DFT results

Calculations on CdHg4MgS6 (space group No. 8) with PET-MAD-S 1.6 (machine-learned potential) yield a G_Hill of 14.78 GPa, an E_VRH of 40.74 GPa, a highest phonon frequency at q = 0 for the cell used in the calculation of 332.0 1/cm, a mixing energy relative to CdHg2S3 and MgHg2S3 in the Cmc21 structure of 0.666 meV/atom, a ν_VRH of 0.378 and a longitudinal acoustic velocity (polycrystalline average) of 3.499 km/s.
With PET-OMAD-S (machine-learned potential), we obtain for CdHg2Te5Zn2 (space group No. 5) a G_Hill of 16.12 GPa, an E_VRH of 43.01 GPa, a ν_VRH of 0.334, a longitudinal acoustic velocity (polycrystalline average) of 3.101 km/s, a transverse sound velocity vt of the polycrystalline aggregate of 1.549 km/s and an elastic-constant Debye temperature TD of 163.5 K.
With PET-OMat-S (machine-learned potential), we obtain for Ag3CuHf4Mg4Zn4 (space group No. 215) a G_Hill of 41.86 GPa, an E_VRH of 108.8 GPa, a highest phonon frequency at q = 0 for the cell used in the calculation of 258.0 1/cm, a mixing energy relative to MgHfCuZn and MgHfAgZn in the F-43m structure of 0.190 meV/atom, a ν_VRH of 0.299 and a longitudinal acoustic velocity (polycrystalline average) of 4.150 km/s.
With MACE-MPA-0 (machine-learned potential), we obtain for Ga12Mn (space group No. 204) a G_Hill of 18.67 GPa, an E_VRH of 49.90 GPa, an elastic stiffness coefficient c11 of 74.69 GPa, an elastic stiffness coefficient c12 of 38.84 GPa, an elastic stiffness coefficient c44 of 19.19 GPa and a ν_VRH of 0.336.
With MACE-MPA-0 (machine-learned potential), we obtain for Sr6HfO8 (space group Fm-3m) a G_Hill of 53.85 GPa, an E_VRH of 132.4 GPa, an elastic stiffness coefficient c11 of 153.2 GPa, an elastic stiffness coefficient c12 of 45.64 GPa, an elastic stiffness coefficient c44 of 53.88 GPa and a ν_VRH of 0.229.
Calculations on BiCuRb5Sb (space group No. 160) with PET-OMat-S+D3(BJ) (machine-learned potential) yield a G_Hill of 5.72 GPa, an E_VRH of 15.19 GPa, a highest phonon frequency at q = 0 for the cell used in the calculation of 217.6 1/cm, a mixing energy relative to Rb5CuSb2 and Rb5CuBi2 in the R-3m structure of 0.761 meV/atom, a ν_VRH of 0.327 and a longitudinal acoustic velocity (polycrystalline average) of 2.276 km/s.
Calculations on Hf4NbN5 (space group I4/m) with SevenNet-l3i5 (machine-learned potential) yield a G_Hill of 105.5 GPa, an E_VRH of 281.2 GPa, an elastic stiffness coefficient c11 of 466.6 GPa, an elastic stiffness coefficient c12 of 197.5 GPa, an elastic stiffness coefficient c13 of 170.5 GPa and an elastic stiffness coefficient c33 of 511.0 GPa.
With PET-OMAD-S (machine-learned potential), we obtain for Bi2GaHfZr5 (space group No. 38) a G_Hill of 45.80 GPa, an E_VRH of 119.3 GPa, a highest phonon frequency at q = 0 for the cell used in the calculation of 264.4 1/cm, a mixing energy relative to Hf6GaBi2 and Zr6GaBi2 in the P-62m structure of -14.13 meV/atom, a ν_VRH of 0.303 and a longitudinal acoustic velocity (polycrystalline average) of 4.150 km/s.
With PET-MAD-S 1.6 (machine-learned potential), we obtain for AlAs3In4Sb2 (space group No. 8) a G_Hill of 25.37 GPa, an E_VRH of 65.39 GPa, a ν_VRH of 0.289, an empirically predicted hardness HV of 3.831 GPa, a longitudinal acoustic velocity (polycrystalline average) of 3.995 km/s and a transverse sound velocity vt of the polycrystalline aggregate of 2.178 km/s.
Calculations on Mn5Ta4V (space group No. 123) with PET-OMat-S (machine-learned potential) yield a G_Hill of 103.0 GPa, an E_VRH of 268.3 GPa, an elastic stiffness coefficient c11 of 427.4 GPa, an elastic stiffness coefficient c12 of 123.5 GPa, an elastic stiffness coefficient c13 of 126.9 GPa and an elastic stiffness coefficient c33 of 428.6 GPa.
Calculations on As2BaLi2 (space group No. 139) with PET-OMAD-S (machine-learned potential) yield a G_Hill of 30.80 GPa, an E_VRH of 72.56 GPa, an elastic stiffness coefficient c11 of 85.95 GPa, an elastic stiffness coefficient c12 of 17.80 GPa, an elastic stiffness coefficient c13 of 20.09 GPa and an elastic stiffness coefficient c33 of 55.89 GPa.
With SevenNet-l3i5 (machine-learned potential), we obtain for La4AgAu3 (space group Pm) a G_Hill of 11.12 GPa, an E_VRH of 31.32 GPa, a highest phonon frequency at q = 0 for the cell used in the calculation of 108.1 1/cm, a mixing energy relative to LaAu and LaAg in the Pnma structure of 5.003 meV/atom, a ν_VRH of 0.408 and a longitudinal acoustic velocity (polycrystalline average) of 2.792 km/s.
With PET-OMat-S (machine-learned potential), we obtain for HgMg2S3SnTe (space group No. 44) a G_Hill of 9.73 GPa, an E_VRH of 27.08 GPa, a highest phonon frequency at q = 0 for the cell used in the calculation of 346.1 1/cm, a ν_VRH of 0.391, a longitudinal acoustic velocity (polycrystalline average) of 3.273 km/s and a transverse sound velocity vt of the polycrystalline aggregate of 1.383 km/s.
With PET-OMat-S (machine-learned potential), we obtain for Ga2SSi (space group No. 122) a G_Hill of 37.72 GPa, an E_VRH of 93.50 GPa, an elastic stiffness coefficient c11 of 93.17 GPa, an elastic stiffness coefficient c12 of 44.22 GPa, an elastic stiffness coefficient c13 of 40.85 GPa and an elastic stiffness coefficient c33 of 99.98 GPa.
Calculations on Ag2Au2Ti3Zr5 (space group No. 44) with PET-OMat-S (machine-learned potential) yield a G_Hill of 38.98 GPa, an E_VRH of 104.1 GPa, a highest phonon frequency at q = 0 for the cell used in the calculation of 239.1 1/cm, a mixing energy relative to Zr4AuAg and Ti4AuAg in the P4/mmm structure of 25.51 meV/atom, a ν_VRH of 0.336 and a longitudinal acoustic velocity (polycrystalline average) of 4.330 km/s.
With MACE-MPA-0 (machine-learned potential), we obtain for Cr3HfN2Zn2 (space group No. 8) a G_Hill of 67.01 GPa, an E_VRH of 172.1 GPa, a highest phonon frequency at q = 0 for the cell used in the calculation of 468.4 1/cm, a mixing energy relative to Cr2ZnN and Hf2ZnN in the P63/mmc structure of 42.56 meV/atom, a ν_VRH of 0.284 and a longitudinal acoustic velocity (polycrystalline average) of 5.114 km/s.